Calculated properties

- clean Ru(0001), reaction [C2H3O2]* + Hf(NO3)4 → NO3* + [C2H3O2]Hf(NO3)3* at a full inhibitor layer of acetic acid (bound by AcOH → C2H3O2* + ½ H2; 7.6 per nm²), slab cell with a surface area of 1.57 nm²: r2SCAN+rVV10 (remark: an inhibitor lifts off the surface, over an unknown barrier; an unconfirmed saddle) Bader charge on the reacting Ru atom in the transition state 0.20 e, Bader charge on the reacting Hf atom in the transition state 2.70 e